Calculated properties

Within ωB97M-V//PBE0-D3(BJ), the gas-phase reaction Ir(thd)(cod) + H2 → IrH(cod) + Hthd (cod: 1,5-cyclooctadiene, thd: 2,2,6,6-tetramethyl-3,5-heptanedionato) (remark: not checked against measurements) is found to have an enthalpy of reaction at 298 K of 192.5 kJ/mol, a reaction free energy at 298 K and 1 bar of 165 kJ/mol, a reaction free energy at 500 K and 1 bar of 144 kJ/mol and a reaction free energy at 700 K and 1 bar of 125 kJ/mol.

the gas-phase reaction ZrCl3(OiPr) → ZrHCl3 + Me2CO was studied in ωB97M(2)//PBE0-D3(BJ) (remark: not checked against measurements), where its enthalpy of reaction at 298 K equals 264.5 kJ/mol.

the gas-phase reaction ZrBr4 + NH3 → ZrBr3(NH2) + HBr was studied in PBE0-D3(BJ) (remark: not checked against measurements), where its enthalpy of reaction at 298 K equals 80.4 kJ/mol and its reaction entropy at 298 K and 1 bar equals 36 J/(mol K).

Within PBE0-D3(BJ), the gas-phase reaction Al(CH3CH(CH2)CH3)2(N(CH3)2) → AlH(CH3CH(CH2)CH3)(N(CH3)2) + CH3C(CH2)CH3 (remark: the same calculation in ωB97M-V missed its lab check) is found to have an enthalpy of reaction at 298 K of 112.3 kJ/mol and a reaction entropy at 298 K and 1 bar of 184 J/(mol K).

the gas-phase reaction SiH3(nPr) → SiH4 + propene was studied in PBE0-D3(BJ) (remark: not checked against measurements), where its enthalpy of reaction at 298 K equals 123.8 kJ/mol and its reaction entropy at 298 K and 1 bar equals 141 J/(mol K).

the gas-phase reaction AlH2(EtCp) → AlH2(cyclo[C(CH2)CHCHCHCH]) + CH3 was studied in PBE0-D3(BJ) (remark: not checked against measurements), where its enthalpy of reaction at 298 K equals 311.4 kJ/mol and its reaction entropy at 298 K and 1 bar equals 160 J/(mol K).

the gas-phase reaction CH3C(O)OH + cyclo[OSiH2OSiH2OSiH2] → CH3C(O)OSiH2OSiH2OSiH2OH (second reactant: a molecular model of a siloxane ring of three Si; surface modeled: silica) was studied in CCSD(T)//ωB97X-D3(BJ) (remark: not checked against measurements), where its ΔH$_{rxn}$ at 298 K equals -23.2 kJ/mol.

the gas-phase reaction SiH3N(C(CH3)(NCH3))(CH3) → CH3NC(CH3)NCH2 + SiH4 was studied in r2SCAN+rVV10//PBE0-D3(BJ) (remark: not checked against measurements), where its enthalpy of reaction at 298 K equals 179.0 kJ/mol.

the gas-phase reaction SnH3(NEt2) → SnH3(NHEt) + C2H4 was studied in CCSD(T)//PBE0-D3(BJ) (remark: not checked against measurements), where its enthalpy of reaction at 298 K equals 71.6 kJ/mol.

Within ωB97M(2)//PBE0-D3(BJ), the gas-phase reaction CH3NCNCH3 → CH3NCN + CH3 is found to have an enthalpy of reaction at 298 K of 295.1 kJ/mol.

the gas-phase oxidative addition Rh(C2H4)2(acac) + NH3 → RhH(C2H4)2(acac)(NH2) (acac: acetylacetonate) was studied in PW6B95-D3(BJ)//ωB97X-D3(BJ) (remark: the same calculation in ωB97M-V missed its lab check on transition metals' reaction enthalpies), where its ΔH$_{rxn}$ at 298 K equals 120.6 kJ/mol.

Within PBE0-D3(BJ)//ωB97X-D3(BJ), the vapor-phase conversion of CuCl and Al(C$_{2}$H$_{5}$)$_{3}$ into Cu(C$_{2}$H$_{5}$) and Al(C$_{2}$H$_{5}$)$_{2}$Cl by exchange of ligands (remark: not checked against measurements) is found to have a ΔH$_{rxn}$ at 298 K of -35.5 kJ/mol.

the gas-phase protolysis SiHCl3 + N2H4 → SiCl3NHNH2 + H2 was studied in PBE0-D3(BJ)//ωB97X-D3(BJ), where its ΔH$_{rxn}$ at 298 K equals -61.6 kJ/mol.

Within r2SCAN+rVV10//PBE0-D3(BJ), the gas-phase reaction RuCp2 → RuCp + Cp (remark: not checked against measurements) is found to have an enthalpy of reaction at 298 K of 582.9 kJ/mol.

Within PW6B95-D3(BJ)//ωB97X-D3(BJ), the gas-phase abstraction Ru(dmpd)2 + H → Ru(CH3C(CH2)CHC(CH2)CH2)(dmpd) + H2 (dmpd: 2,4-dimethylpentadienyl) (remark: the same calculation in ωB97M-V missed its lab check on transition metals' reaction enthalpies) is found to have a ΔH$_{rxn}$ at 298 K of -24.8 kJ/mol.

the gas-phase ligand exchange AlH(CH3)2 + AlH3 → AlH2(CH3) + AlH2(CH3) was studied in PBE0-D3(BJ)//ωB97X-D3(BJ) (remark: not checked against measurements), where its ΔH$_{rxn}$ at 298 K equals -0.3 kJ/mol.